First-principles data

Ga replacing Sb in La₃Sb (No. 221) (1 out of 8) was studied in SG4 (remark: doubtful: it includes the strain energy of another functional's geometry), where its energy of substitution equals 1.6 eV.

Sb substituting for Ge in Mn2Ge (P63/mmc) (1 in 12) was studied in r2SCAN (remark: doubtful), where its energy of substitution equals 0.7 eV.